formula; symmetry; system; theory; remark; formation energy [eV per atom]
plutonium monosilicide; F4̄3m, cubic; -; GAM; not the ground state; 0.93
PtP; R3̄m, rhombohedral; -; r²SCAN+rVV10; -; -0.27
Bi₃Cd₄Na; P4/mmm, tetragonal; -; HSE06; doubtful: it includes the strain energy of another functional's geometry; -0.07
MgSi12; -; sheet; PET-OMat-S (machine-learned potential); -; 0.55
SnPt₆Nb; P4/mmm, tetragonal; -; vdW-DF; -; -0.45
Ag₃SF₂; Immm, orthorhombic; -; LDA; doubtful: it includes the strain energy of another functional's geometry; -0.73
InTlNa₂I₄; Imma, orthorhombic; -; PET-MAD-S 1.6 (machine-learned potential); -; -1.16
PbSn3TeSe3; Amm2; -; optB88-vdW; doubtful: it includes the strain energy of another functional's geometry; -0.50
Mo₃Nb₂N₅; P6̄m2, hexagonal; -; LDA; doubtful: it includes the strain energy of another functional's geometry; -1.04
ZnHgCd₂S₄; Cm, monoclinic; -; r²SCAN; -; -0.68
Rh2Pt2Ni3Al7; P4/mmm; -; HSE06; -; -1.00
Cs3LuF6; Fm-3m; -; PBEsol; -; -3.28